According to r2SCAN, sodium gallate (NaGaO2) in Pbca, #61 has a number of 4s electrons per gallium atom in filled states of 0.5, a DOS-weighted average of E − E_VBM over occupied Ga 4s states of -4.84 eV, a number of 4p electrons per gallium atom in filled states of 0.8, a DOS-weighted average of E − E_VBM over occupied Ga 4p states of -2.69 eV, a number of 2p electrons per oxygen atom in filled states of 5.1 and a DOS-weighted average of E − E_VBM over occupied O 2p states of -1.45 eV.

At the r2SCAN level, Rh7Y3P2 in Cmmm, #65 shows a single-crystal elastic constant C44 of 49.8 GPa, a single-crystal elastic constant C55 of 89.7 GPa and a single-crystal elastic constant C66 of 58.6 GPa.

At the r2SCAN with spin–orbit coupling level, Sr2CaCl6 in P42/mnm shows a magnitude of the valence-band spin splitting of 0.00 meV, a valence-band spin-splitting coefficient α of 0.00 eV Å, a spin splitting of the conduction band of 0.00 meV and a CB spin-splitting coefficient α of 0.00 eV Å.

According to r2SCAN, Y2In in Pnma has a resistivity–mean free path product along the worst axis of 48.9 ×10⁻¹⁶ Ω m² and a spin polarization P of the electric current of -5 %.

At the r2SCAN+rVV10 level, Cd2SbBr in I-42d, #122 shows a V/N of 34.1 Å³/atom.

At the r2SCAN+U level, UK2BrCl6 in P1, #1 shows a mean atoms-in-molecules (AIM) basin volume for K of 22.6 Å³, a mean atoms-in-molecules (AIM) basin volume for U of 17.4 Å³, a mean atoms-in-molecules (AIM) basin volume for Br of 50.0 Å³ and a mean atoms-in-molecules (AIM) basin volume for Cl of 34.6 Å³.

At the r2SCAN with spin–orbit coupling level, CdYLiBr6 in P-31c, #163 shows a r2SCAN E_g w/ SOC of 3.78 eV.

At the r2SCAN level, Y5Zn in P4/mmm (remark: metallic, and in good metals electrons carry most of the heat) shows an electronic contribution to the thermal conductivity at 300 K (Wiedemann–Franz law) of 7.3 W m-1 K-1, a B/G of 1.62, a longitudinal sound velocity of 4.15 km s⁻¹, a transverse sound velocity of 2.42 km s⁻¹, a Debye-averaged speed of sound of 2.68 km s⁻¹, a characteristic Debye temperature Θ of 257 K and an amorphous limit of the lattice thermal conductivity of 0.52 W m-1 K-1.